Formula	Case	Method	Remark	Result
amorphous indium gallium oxide with an atomic In:Ga ratio of 2:1	O atom (neighbours Ga at 2.03 Å (which has 5 O), In at 2.08 Å (4 O), In at 2.14 Å (6 O); 2.39 Å from the defect) at an O vacancy (charge +2; the missing O was bonded to 4 In; nearest metals In at 2.2 Å, In at 2.4 Å, In at 2.6 Å, In at 2.7 Å and In at 3.5 Å)	DFT-r2SCAN	not checked against measurements; a learned potential made the glass; without the cell's charged background, about 0.2 eV higher per unit of positive charge; with the core hole its sign may differ	O 1s BE shift (initial state only) vs. mean O BE of the defect-free film -0.04 eV; initial-state chemical shift of the O 1s XPS binding energy from the same atom's defect-free value 0.74 eV
amorphous oxide with a metal composition of In:Ga:Zn = 2:1:1	O atom (bonded to 1 In and 2 Ga; 2.80 Å from the defect) at an O vacancy with one H 3.1 Å away (charge -1; as H on metal; the missing O was bonded to 1 Ga and 2 Zn; the metals nearest to the vacant site are Zn at 1.6 Å, Ga at 1.6 Å, Zn at 2.2 Å, Zn at 2.6 Å and In at 3.3 Å)	DFT-r2SCAN	not checked against measurements; a learned potential made the glass; the structure isn't a minimum in HSE06; it may ionize in a larger cell; metals trap two of the electrons, and in HSE06 such forms are almost never as stable as charge +1; without the cell's charged background, about 0.2 eV higher per unit of positive charge; with the core hole its sign may differ	O 1s BE shift (initial state only) vs. mean O BE of the defect-free film 0.24 eV; initial-state chemical shift of the O 1s XPS binding energy from the same atom's defect-free value 0.01 eV
amorphous oxide with a metal composition of In:Ga:Zn = 1:4:1	O atom (bonded to 1 In and 2 Ga; 2.90 Å from the defect) at an O vacancy (charge 0; the missing O was bonded to 1 In and 2 Ga; nearest metals Ga at 1.8 Å, In at 1.8 Å, Ga at 2.6 Å, Ga at 3.3 Å and Ga at 3.3 Å)	DFT-r2SCAN	not checked against measurements; a learned potential made the glass; with the core hole its sign may differ	O 1s BE shift (initial state only) vs. mean O BE of the defect-free film 0.24 eV; initial-state chemical shift of the O 1s XPS binding energy from the same atom's defect-free value -0.07 eV
amorphous oxide with a metal composition of In:Ga:Zn = 3:1:1	O atom (bonded to 3 In and 1 Ga; 2.88 Å from the defect) at an O vacancy holding one H (charge -1; as H on metal; the missing O was bonded to 2 In and 2 Zn; nearest metals Zn at 1.9 Å, In at 2.2 Å, In at 2.3 Å, Zn at 2.3 Å and Zn at 3.0 Å)	DFT-r2SCAN	not checked against measurements; a learned potential made the glass; it may ionize in a larger cell; metals trap two of the electrons, and in HSE06 such forms are almost never as stable as charge +1; without the cell's charged background, about 0.2 eV higher per unit of positive charge; with the core hole its sign may differ	O 1s BE shift (initial state only) vs. mean O BE of the defect-free film 0.15 eV; initial-state chemical shift of the O 1s XPS binding energy from the same atom's defect-free value 0.01 eV
amorphous oxide with a metal composition of In:Ga:Zn = 3:2:1	O atom (bonded to 2 In and 1 Ga; to 2 In and 2 Ga without the defect; 3.62 Å from the defect) at interstitial H (charge -1; as a hydroxyl; nearest metals Ga at 2.3 Å, Zn at 2.6 Å, In at 2.7 Å, Ga at 2.7 Å and Ga at 3.0 Å)	DFT-r2SCAN	not checked against measurements; a learned potential made the glass; it may ionize in a larger cell; metals trap two of the electrons, and in HSE06 such forms are almost never as stable as charge +1; without the cell's charged background, about 0.2 eV higher per unit of positive charge; with the core hole its sign may differ	O 1s BE shift (initial state only) vs. mean O BE of the defect-free film 0.03 eV; initial-state chemical shift of the O 1s XPS binding energy from the same atom's defect-free value 0.18 eV
amorphous indium gallium oxide with an atomic In:Ga ratio of 1:5	O atom (bonded to 3 In and 1 Ga; 3.41 Å from the defect) at an O vacancy (charge +2; the missing O was bonded to 1 In and 2 Ga; nearest metals In at 2.3 Å, Ga at 2.5 Å, Ga at 2.9 Å, Ga at 3.1 Å and Ga at 3.3 Å)	DFT-r2SCAN	not checked against measurements; a learned potential made the glass; includes a lasting rearrangement of the glass; without the cell's charged background, about 0.2 eV higher per unit of positive charge; with the core hole its sign may differ	O 1s BE shift (initial state only) vs. mean O BE of the defect-free film 0.44 eV; initial-state chemical shift of the O 1s XPS binding energy from the same atom's defect-free value -0.50 eV
amorphous oxide with a metal composition of In:Ga:Zn = 2:3:1	O atom (neighbours Ga at 1.86 Å (which has 5 O), Ga at 1.92 Å (3 O), In at 2.21 Å (6 O); 2.36 Å from the defect) at an O vacancy with one H 2.9 Å away (charge -1; as H on metal; the missing O was bonded to 1 In and 2 Ga; the metals nearest to the vacant site are Ga at 1.4 Å, Ga at 1.6 Å, In at 2.2 Å, Ga at 2.8 Å and Ga at 3.5 Å)	DFT-r2SCAN	not checked against measurements; a learned potential made the glass; metals trap two of the electrons, and in HSE06 such forms are almost never as stable as charge +1; without the cell's charged background, about 0.2 eV higher per unit of positive charge; with the core hole its sign may differ	O 1s BE shift (initial state only) vs. mean O BE of the defect-free film -0.57 eV; initial-state chemical shift of the O 1s XPS binding energy from the same atom's defect-free value -0.64 eV
amorphous indium zinc oxide with an atomic In:Zn ratio of 2:1	O atom (bonded to 1 In and 3 Zn; 3.06 Å from the defect) at interstitial H (charge -1; as H on metal; nearest metals Zn at 1.6 Å, Zn at 1.8 Å, Zn at 2.9 Å, In at 2.9 Å and In at 3.1 Å)	DFT-r2SCAN	not checked against measurements; a learned potential made the glass; usually not the lowest form at this charge; without the cell's charged background, about 0.2 eV higher per unit of positive charge; with the core hole its sign may differ	O 1s BE shift (initial state only) vs. mean O BE of the defect-free film 0.03 eV; initial-state chemical shift of the O 1s XPS binding energy from the same atom's defect-free value -0.14 eV
amorphous indium zinc oxide with an atomic In:Zn ratio of 5:1	O atom (bonded to 4 In; 2.84 Å from the defect) at an O vacancy (charge +2; the missing O was bonded to 4 In; nearest metals In at 1.8 Å, In at 2.4 Å, In at 2.9 Å, In at 3.0 Å and Zn at 3.2 Å)	DFT-r2SCAN	not checked against measurements; a learned potential made the glass; without the cell's charged background, about 0.2 eV higher per unit of positive charge; with the core hole its sign may differ	O 1s BE shift (initial state only) vs. mean O BE of the defect-free film 0.48 eV; initial-state chemical shift of the O 1s XPS binding energy from the same atom's defect-free value -0.04 eV
amorphous oxide with a metal composition of In:Ga:Zn = 1:2:1	O atom (bonded to 1 In, 1 Ga and 1 Zn; 3.74 Å from the defect) at interstitial H (charge +1; as a hydroxyl; nearest metals Ga at 2.4 Å, Zn at 2.6 Å, Ga at 2.7 Å, Ga at 3.3 Å and In at 3.4 Å)	DFT-r2SCAN	not checked against measurements; a learned potential made the glass; without the cell's charged background, about 0.2 eV higher per unit of positive charge; with the core hole its sign may differ	O 1s BE shift (initial state only) vs. mean O BE of the defect-free film -0.17 eV; initial-state chemical shift of the O 1s XPS binding energy from the same atom's defect-free value 0.01 eV
amorphous oxide with a metal composition of In:Ga:Zn = 1:1:2	interstitial H (charge -1)	DFT-r2SCAN	not checked against measurements; a learned potential made the glass; without the cell's charged background, about 0.2 eV higher per unit of positive charge; with the core hole its sign may differ; some sites include a lasting rearrangement of the glass; most sites probably have a lower form	O 1s core-level shift ΔE_B in the initial-state approximation, averaged over all O within 4 Å of the defect and referenced to those atoms without the defect (mean value for 33 sites) -0.12 eV; O 1s core-level shift ΔE_B in the initial-state approximation, averaged over all O within 4 Å of the defect and referenced to those atoms without the defect (lowest value among 33 sites) -0.42 eV; initial-state O 1s core-level shift (CLS) in binding energy, averaged over O within a 4 Å radius of the defect versus the same atoms in the pristine host, highest among 33 defect sites 0.10 eV
amorphous oxide with a metal composition of In:Ga:Zn = 1:1:4	O atom (bonded to 3 Zn; 3.50 Å from the defect) at an O vacancy with one H 2.9 Å away (charge -1; as H on metal; the missing O was bonded to 4 Zn; the metals nearest to the vacant site are Zn at 1.1 Å, Zn at 1.6 Å, Zn at 2.2 Å, Zn at 3.2 Å and Zn at 3.3 Å)	DFT-r2SCAN	not checked against measurements; a learned potential made the glass; metals trap two of the electrons, and in HSE06 such forms are almost never as stable as charge +1; includes a lasting rearrangement of the glass; without the cell's charged background, about 0.2 eV higher per unit of positive charge; with the core hole its sign may differ	O 1s BE shift (initial state only) vs. mean O BE of the defect-free film -0.54 eV; initial-state chemical shift of the O 1s XPS binding energy from the same atom's defect-free value -0.03 eV
amorphous indium gallium oxide with an atomic In:Ga ratio of 3:1	O atom (bonded to 3 In; 3.97 Å from the defect) at an O vacancy holding one H (charge -1; as H on metal; the missing O was bonded to 3 In and 1 Ga; nearest metals In at 1.9 Å, In at 2.0 Å, Ga at 2.1 Å, In at 2.7 Å and Ga at 3.7 Å)	DFT-r2SCAN	not checked against measurements; a learned potential made the glass; it may ionize in a larger cell; metals trap two of the electrons, and in HSE06 such forms are almost never as stable as charge +1; without the cell's charged background, about 0.2 eV higher per unit of positive charge; with the core hole its sign may differ	O 1s BE shift (initial state only) vs. mean O BE of the defect-free film -0.49 eV; initial-state chemical shift of the O 1s XPS binding energy from the same atom's defect-free value 0.00 eV
amorphous Ga-Zn oxide (Ga:Zn = 1:2)	O atom (bonded to 1 Ga and 2 Zn; 3.11 Å from the defect) at interstitial H (charge -1; as H on metal; nearest metals Zn at 1.7 Å, Zn at 1.8 Å, Zn at 1.9 Å, Zn at 2.6 Å and Zn at 3.3 Å)	DFT-r2SCAN	not checked against measurements; a learned potential made the glass; usually not the lowest form at this charge; without the cell's charged background, about 0.2 eV higher per unit of positive charge; with the core hole its sign may differ	O 1s BE shift (initial state only) vs. mean O BE of the defect-free film -0.64 eV; initial-state chemical shift of the O 1s XPS binding energy from the same atom's defect-free value -0.09 eV
amorphous Ga2O3 (a-Ga2O3)	O atom (bonded to 3 Ga; 2.52 Å from the defect) at an O vacancy with one H 3.0 Å away (charge -1; as H on metal; the missing O was bonded to 3 Ga; the metals nearest to the vacant site are Ga at 1.0 Å, Ga at 1.8 Å, Ga at 2.5 Å, Ga at 3.0 Å and Ga at 3.2 Å)	DFT-r2SCAN	not checked against measurements; a learned potential made the glass; metals trap two of the electrons; includes a lasting rearrangement of the glass; without the cell's charged background, about 0.2 eV higher per unit of positive charge; with the core hole its sign may differ	O 1s BE shift (initial state only) vs. mean O BE of the defect-free film -0.82 eV; initial-state chemical shift of the O 1s XPS binding energy from the same atom's defect-free value 0.13 eV
amorphous gallium zinc oxide with an atomic Ga:Zn ratio of 1:5	O atom (bonded to 5 Zn; to 4 Zn without the defect; 3.26 Å from the defect) at an O vacancy (charge 0; the missing O was bonded to 1 Ga and 3 Zn; nearest metals Zn at 1.5 Å, Zn at 1.6 Å, Zn at 1.6 Å, Ga at 2.6 Å and Zn at 3.2 Å)	DFT-r2SCAN	not checked against measurements; a learned potential made the glass; with the core hole its sign may differ	O 1s BE shift (initial state only) vs. mean O BE of the defect-free film 0.36 eV; initial-state chemical shift of the O 1s XPS binding energy from the same atom's defect-free value -0.02 eV
amorphous gallium zinc oxide with an atomic Ga:Zn ratio of 5:1	O atom (bonded to 3 Ga; 2.87 Å from the defect) at an O vacancy (charge 0; the missing O was bonded to 2 Ga and 1 Zn; nearest metals Ga at 1.6 Å, Ga at 1.6 Å, Zn at 2.3 Å, Ga at 2.9 Å and Ga at 3.2 Å)	DFT-r2SCAN	not checked against measurements; a learned potential made the glass; with the core hole its sign may differ	O 1s BE shift (initial state only) vs. mean O BE of the defect-free film 0.39 eV; initial-state chemical shift of the O 1s XPS binding energy from the same atom's defect-free value -0.10 eV
amorphous InGaZnO4 (cooled at 3 K/ps)	O atom (bonded to 3 Ga; 2.21 Å from the defect) at an O vacancy with one H 3.7 Å away (charge -1; as H on metal; the missing O was bonded to 1 In, 1 Ga and 2 Zn; the metals nearest to the vacant site are Ga at 1.2 Å, Ga at 1.7 Å, Ga at 2.8 Å, Zn at 3.0 Å and In at 3.3 Å)	DFT-r2SCAN	not checked against measurements; a learned potential made the glass; it may ionize in a larger cell; metals trap two of the electrons, and in HSE06 such forms are almost never as stable as charge +1; without the cell's charged background, about 0.2 eV higher per unit of positive charge; with the core hole its sign may differ	O 1s BE shift (initial state only) vs. mean O BE of the defect-free film 0.11 eV; initial-state chemical shift of the O 1s XPS binding energy from the same atom's defect-free value -0.02 eV
amorphous indium gallium oxide with an atomic In:Ga ratio of 1:1	O atom (neighbours Ga at 1.85 Å (which has 4 O), In at 2.15 Å (5 O), In at 2.22 Å (6 O), In at 2.23 Å (5 O); 1.47 Å from the defect) at an O vacancy (charge +2; the missing O was bonded to 3 In and 1 Ga; nearest metals In at 2.0 Å, In at 2.1 Å, Ga at 2.3 Å, In at 2.5 Å and Ga at 3.3 Å)	DFT-r2SCAN	not checked against measurements; a learned potential made the glass; without the cell's charged background, about 0.2 eV higher per unit of positive charge; with the core hole its sign may differ	O 1s BE shift (initial state only) vs. mean O BE of the defect-free film 0.63 eV; initial-state chemical shift of the O 1s XPS binding energy from the same atom's defect-free value 0.75 eV
amorphous gallium zinc oxide with an atomic Ga:Zn ratio of 2:1	O atom (bonded to 2 Ga and 2 Zn; 3.86 Å from the defect) at an O vacancy holding one H (charge +1; as H on metal; the missing O was bonded to 2 Ga and 1 Zn; nearest metals Ga at 1.7 Å, Zn at 2.0 Å, Ga at 2.5 Å, Zn at 2.9 Å and Ga at 3.1 Å)	DFT-r2SCAN	not checked against measurements; a learned potential made the glass; includes a lasting rearrangement of the glass; without the cell's charged background, about 0.2 eV higher per unit of positive charge; with the core hole its sign may differ	O 1s BE shift (initial state only) vs. mean O BE of the defect-free film -0.64 eV; initial-state chemical shift of the O 1s XPS binding energy from the same atom's defect-free value -0.26 eV
amorphous In-Zn oxide (In:Zn = 1:2)	O atom (bonded to 4 Zn; to 1 In and 3 Zn without the defect; 3.13 Å from the defect) at an O vacancy (charge +2; the missing O was bonded to 2 In and 2 Zn; nearest metals In at 2.4 Å, Zn at 2.5 Å, Zn at 2.7 Å, In at 2.8 Å and Zn at 2.9 Å)	DFT-r2SCAN	not checked against measurements; a learned potential made the glass; includes a lasting rearrangement of the glass; without the cell's charged background, about 0.2 eV higher per unit of positive charge; with the core hole its sign may differ	O 1s BE shift (initial state only) vs. mean O BE of the defect-free film 0.48 eV; initial-state chemical shift of the O 1s XPS binding energy from the same atom's defect-free value 0.07 eV
amorphous In-Zn oxide (In:Zn = 1:5)	O atom (neighbours Zn at 1.91 Å (which has 4 O), Zn at 1.94 Å (4 O), Zn at 2.00 Å (4 O), Zn at 2.01 Å (3 O); 2.55 Å from the defect) at interstitial H (charge -1; as H on metal; nearest metals Zn at 1.7 Å, Zn at 1.8 Å, Zn at 2.2 Å, Zn at 2.7 Å and Zn at 2.7 Å)	DFT-r2SCAN	not checked against measurements; a learned potential made the glass; usually not the lowest form at this charge; without the cell's charged background, about 0.2 eV higher per unit of positive charge; with the core hole its sign may differ	O 1s BE shift (initial state only) vs. mean O BE of the defect-free film 0.07 eV; initial-state chemical shift of the O 1s XPS binding energy from the same atom's defect-free value -0.51 eV
amorphous In-Ga-Zn oxide (In:Ga:Zn = 1:3:6)	O atom (bonded to 2 Ga and 2 Zn; 2.83 Å from the defect) at an O vacancy (charge +2; the missing O was bonded to 1 Ga and 2 Zn; nearest metals Zn at 2.3 Å, Zn at 2.4 Å, Zn at 2.9 Å, Ga at 3.0 Å and Ga at 3.1 Å)	DFT-r2SCAN	not checked against measurements; a learned potential made the glass; includes a lasting rearrangement of the glass; without the cell's charged background, about 0.2 eV higher per unit of positive charge; with the core hole its sign may differ	O 1s BE shift (initial state only) vs. mean O BE of the defect-free film 0.20 eV; initial-state chemical shift of the O 1s XPS binding energy from the same atom's defect-free value 0.09 eV
amorphous In-Ga oxide (In:Ga = 1:2)	O atom (bonded to 3 Ga; 3.50 Å from the defect) at interstitial H (charge -1; as a hydroxyl; nearest metals Ga at 2.5 Å, Ga at 2.6 Å, In at 2.8 Å, In at 3.0 Å and In at 3.1 Å)	DFT-r2SCAN	not checked against measurements; a learned potential made the glass; metals trap two of the electrons, and in HSE06 such forms are almost never as stable as charge +1; includes a lasting rearrangement of the glass; without the cell's charged background, about 0.2 eV higher per unit of positive charge; with the core hole its sign may differ	O 1s BE shift (initial state only) vs. mean O BE of the defect-free film 0.57 eV; initial-state chemical shift of the O 1s XPS binding energy from the same atom's defect-free value -0.22 eV
amorphous oxide with a metal composition of In:Ga:Zn = 5:1:6	O atom (bonded to 1 In, 1 Ga and 1 Zn; 3.16 Å from the defect) at interstitial H (charge +1; as a hydroxyl; nearest metals Zn at 2.4 Å, Ga at 2.6 Å, Zn at 2.6 Å, Zn at 2.7 Å and In at 2.8 Å)	DFT-r2SCAN	not checked against measurements; a learned potential made the glass; without the cell's charged background, about 0.2 eV higher per unit of positive charge; with the core hole its sign may differ	O 1s BE shift (initial state only) vs. mean O BE of the defect-free film 0.00 eV; initial-state chemical shift of the O 1s XPS binding energy from the same atom's defect-free value 0.13 eV
amorphous oxide with a metal composition of In:Ga:Zn = 2:1:2	O atom (bonded to 2 In and 1 Zn; 2.94 Å from the defect) at an O vacancy (charge +2; the missing O was bonded to 1 In, 1 Ga and 2 Zn; nearest metals Ga at 2.1 Å, Zn at 2.4 Å, In at 2.6 Å, Zn at 2.8 Å and In at 3.1 Å)	DFT-r2SCAN	not checked against measurements; a learned potential made the glass; includes a lasting rearrangement of the glass; without the cell's charged background, about 0.2 eV higher per unit of positive charge; with the core hole its sign may differ	O 1s BE shift (initial state only) vs. mean O BE of the defect-free film -0.53 eV; initial-state chemical shift of the O 1s XPS binding energy from the same atom's defect-free value 0.18 eV
amorphous oxide with a metal composition of In:Ga:Zn = 10:1:1	O atom (bonded to 3 In and 1 Ga; 2.38 Å from the defect) at an O vacancy holding two H (charge +2; as one H on metal and a hydroxyl; the missing O was bonded to 2 In and 1 Ga; nearest metals Ga at 1.8 Å, In at 2.0 Å, In at 2.3 Å, In at 3.2 Å and In at 3.5 Å)	DFT-r2SCAN	not checked against measurements; a learned potential made the glass; without the cell's charged background, about 0.2 eV higher per unit of positive charge; with the core hole its sign may differ	O 1s BE shift (initial state only) vs. mean O BE of the defect-free film 0.93 eV; initial-state chemical shift of the O 1s XPS binding energy from the same atom's defect-free value 0.65 eV
amorphous In-Zn oxide (In:Zn = 1:3)	O atom (neighbours Zn at 1.90 Å (which has 4 O), Zn at 2.02 Å (4 O), Zn at 2.04 Å (4 O), In at 2.07 Å (5 O); 2.38 Å from the defect) at an O vacancy (charge +2; the missing O was bonded to 2 In and 2 Zn; nearest metals Zn at 2.3 Å, Zn at 2.4 Å, In at 2.5 Å, In at 2.6 Å and Zn at 2.9 Å)	DFT-r2SCAN	not checked against measurements; a learned potential made the glass; without the cell's charged background, about 0.2 eV higher per unit of positive charge; with the core hole its sign may differ	O 1s BE shift (initial state only) vs. mean O BE of the defect-free film 0.54 eV; initial-state chemical shift of the O 1s XPS binding energy from the same atom's defect-free value 0.53 eV
amorphous In2O3 (a-In2O3)	O atom (bonded to 4 In; 3.92 Å from the defect) at an O vacancy holding one H (charge -1; as H on metal; the missing O was bonded to 4 In; nearest metals In at 1.9 Å, In at 2.2 Å, In at 2.4 Å, In at 2.4 Å and In at 3.4 Å)	DFT-r2SCAN	not checked against measurements; a learned potential made the glass; it may ionize in a larger cell; metals trap two of the electrons, and in HSE06 such forms are almost never as stable as charge +1; includes a lasting rearrangement of the glass; without the cell's charged background, about 0.2 eV higher per unit of positive charge; with the core hole its sign may differ	O 1s BE shift (initial state only) vs. mean O BE of the defect-free film -0.14 eV; initial-state chemical shift of the O 1s XPS binding energy from the same atom's defect-free value 0.02 eV
amorphous oxide with a metal composition of In:Ga:Zn = 4:1:1	O atom (neighbours Ga at 1.94 Å (which has 3 O), In at 2.05 Å (4 O), In at 2.30 Å (6 O), In at 2.33 Å (6 O); 3.17 Å from the defect) at an O vacancy holding one H (charge -1; as H on metal; the missing O was bonded to 2 In, 1 Ga and 1 Zn; nearest metals In at 1.7 Å, Ga at 1.8 Å, Zn at 2.3 Å, In at 2.5 Å and Zn at 3.8 Å)	DFT-r2SCAN	not checked against measurements; a learned potential made the glass; metals trap two of the electrons, and in HSE06 such forms are almost never as stable as charge +1; without the cell's charged background, about 0.2 eV higher per unit of positive charge; with the core hole its sign may differ	O 1s BE shift (initial state only) vs. mean O BE of the defect-free film 0.35 eV; initial-state chemical shift of the O 1s XPS binding energy from the same atom's defect-free value 0.17 eV
amorphous oxide with a metal composition of In:Ga:Zn = 5:1:3	O atom (bonded to 3 In; 2.96 Å from the defect) at interstitial H (charge -1; as H on metal; nearest metals In at 1.8 Å, In at 1.9 Å, Zn at 2.8 Å, Ga at 2.9 Å and Zn at 3.2 Å)	DFT-r2SCAN	not checked against measurements; a learned potential made the glass; usually not the lowest form at this charge; without the cell's charged background, about 0.2 eV higher per unit of positive charge; with the core hole its sign may differ	O 1s BE shift (initial state only) vs. mean O BE of the defect-free film -0.05 eV; initial-state chemical shift of the O 1s XPS binding energy from the same atom's defect-free value 0.11 eV